r2SCAN with HSE06 band edges gives crystalline HfZr on amorphous HfO2 with 2 O/nm² between them (remark: a learned potential made the glass; doubtful) a hole barrier of 4.355 eV. r2SCAN with HSE06 band edges predicts that crystalline RuTa on an a-HfSiO$_4$ substrate (remark: a learned potential made the glass; doubtful) has a hole barrier of 4.301 eV. r2SCAN+rVV10 with HSE06 band edges gives Im-3m Li(111) on I4mm Pb2ZrTiO6(110) [perovskite (100)] (remark: this method failed a lab check: a barrier's change between two metals on one substrate) a hole barrier of 2.72 eV. r2SCAN with HSE06 band edges gives largely disordered SrTi on an a-Al$_2$O$_3$ substrate, with 7 interfacial O atoms per nm² (remark: a learned potential made the glass; doubtful) a hole barrier of 5.144 eV. r2SCAN with HSE06 band edges predicts that crystalline VZrN2 on amorphous HfSiO4 (remark: a learned potential made the glass; doubtful) has a hole barrier of 4.77 eV. r2SCAN with HSE06 band edges predicts that Lu$_3$Y on an a-HfO$_2$ substrate (remark: a learned potential made the glass; doubtful) has a hole barrier of 4.492 eV. r2SCAN with HSE06 band edges predicts that InSi on an a-HfO$_2$ substrate (remark: a learned potential made the glass; doubtful) has a hole barrier of 3.823 eV. r2SCAN with HSE06 band edges predicts that Ir3Au on amorphous HfO2 (remark: a learned potential made the glass; doubtful) has a hole barrier of 3.183 eV.